* bare TiN(100) versus amorphous Si3N4 with 4.3 NH2 and 4.3 NH per nm², initial uptake of tricarbonyl(2,3-dimethylbutadiene)ruthenium with no inhibitor, precursor at 10 Pa: transition-state theory on r²SCAN+rVV10 (no better than guessing on published processes) (remark: this method missed its lab check on sticking probabilities; first steps on ideal surfaces, not a film's selectivity; one patch of a glass that a learned potential made; the slab has a lower form; this approach missed its lab check on selectivity; uptake on TiN(100) is rough) log10(rate on TiN(100) / rate on Si3N4) at 150 °C 17.0, log10(rate on TiN(100) / rate on Si3N4) at 250 °C 14.6, log10(rate on TiN(100) / rate on Si3N4) at 350 °C 12.9